Within DFT-r2SCAN, orthorhombic NbSiTa [Fmmm, orthorhombic] is found to have a mean density of states in a window of roughly ±0.2 eV centred on E_F of 0.570 states/eV per atom.

cubic Ru3Ti [Pm-3m, cubic] was studied in r2SCAN+rVV10, where its mean density of states in a window of roughly ±0.2 eV centred on E_F equals 1.107 states/eV per atom and its average band velocity magnitude at E_F equals 4.536 10⁵ m/s.